When Mn2Au4Zn3 (C2/m) is calculated with DFT-PBEsol, the calculated VBM–CBM gap is 0.00 eV.

We ran rSCAN on Sc2TeN (P4/mmm) and found that its calculated VBM–CBM gap is 0.00 eV.

When In$_5$GaAlP$_7$ (R3m) is calculated with SOGGA, the calculated VBM–CBM gap is 0.60 eV.

We ran DFT (LDA) on Ba$_2$InP$_2$ (Cmc2$_1$) and found that its calculated VBM–CBM gap is 0.00 eV.

When Sr$_3$Ag$_2$Zn$_2$As$_4$ (P$\bar{3}$m1) (on the lattice of Sr3Ag2Zn2P4) is calculated with DFT-HSE06, the calculated VBM–CBM gap is 0.00 eV.

When Ba$_3$ZnSe$_4$ (R$\bar{3}$c) (-0.8% uniaxial strain along [0001]) is calculated with B1WC, the calculated VBM–CBM gap is 2.74 eV.

We ran DFT (LDA) on Y$_2$Re$_2$CSi$_2$ (C2/m) and found that its calculated VBM–CBM gap is 0.00 eV.

When NbRuCoAl (Pmmm) is calculated with DFT-r2SCAN, the calculated VBM–CBM gap is 0.00 eV.